First-principles data

## Mg3ZnO4 (space group I4/mmm), start: r²SCAN
GW (G0W0 from r2SCAN) results
calculated bandgap: 5.3 eV

## Sn3O4 (space group Pccn)
HSE06 results
calculated bandgap: 2.7 eV
observed: Sn3O4 (phase not stated): band gap = 2.9 eV (approximate value)